formula, space group, system, functional, remark, result
Si4C2SnGe, I-4, -, PBE, doubtful: it includes the strain energy of another functional's geometry, energy of mixing from Si2CGe and Si2CSn in the I-42d structure 24.53 meV/atom
Cd2SSe, "P3m1, no. 156", "(11-20) facet, 8.6 Å film", PBEsol+D3(BJ), doubtful: it includes the strain energy of another functional's geometry, surface energy 0.51 J/m2
antifluorite Rb2Se, "Fm-3m, no. 225", "(111) facet, 13.8 Å film", PBE, -, electron affinity 1.31 eV
Cu, -, "(111)-oriented slab, about 10 Å thick, with Ni for the outermost Cu", revPBE, -, density of states within about 0.2 eV of the Fermi level 1.023 states/eV per atom; spin polarisation near the Fermi level -58.99 %; largest spin moment on one atom 0.500 μB
θ-TaN, "P-6m2, no. 187", "neutral hydrogen in an interstitial position (H(i)), 36-atom cell, Ta-rich", BLYP, doubtful: it includes the strain energy of another functional's geometry, formation energy 1.27 eV
B3 BeS, -, "(110) facet, 10.3 Å film", WC, doubtful: it includes the strain energy of another functional's geometry, surface energy 0.93 J/m2
ScGeBiTe4, R3m, -, LDA, -, lowest optical phonon at the zone centre (negative if imaginary) 33.21 cm⁻¹
In5AlP2As3Sb, "P1, no. 1", -, PBE, -, shear modulus (Hill average) 26.86 GPa; Young's modulus (Hill average) 68.65 GPa; highest zone-centre vibration of the computed cell 381.9 cm⁻¹; energy of mixing from Al6P2As3Sb and In6P2As3Sb in the Cm structure -2.606 meV/atom; Poisson's ratio (Hill average) 0.278; Vickers hardness (empirical estimate) 4.056 GPa